Calculated properties

Crystal, Space group, Case, Functional, Remark, Result
Ba₆SnNb₄O₁₈, R3̄m, "substitutional tungsten impurity at the niobium site, 6c site (0, 0, 0.45), most favorable growth conditions for this defect", r2SCAN with HSE06 band edges, further charges may be stable, energy of formation for net charge +1 with the electron chemical potential at the VBM -3.27 eV; energy of formation for net charge 0 with the electron chemical potential at the VBM 0.76 eV
Mg₂Ag₃Au₂, C2/m, Mössbauer signal from 197Au nuclei, r2SCAN, -, ΔE_Q(Au) 0.65 mm/s; EFG V_zz (Au) 5.74 ×10²¹ V/m²; electric field gradient asymmetry η at the gold nucleus 0.61
LaO, I4̄3m, -, r2SCAN+rVV10, -, net magnetization 0.00 Bohr magnetons per atom
CaY2Sc, P4/mmm, -, r2SCAN, -, antiferromagnetic transition temperature 403 K; T_MF 523 K; slowest magnon speed 97 km/s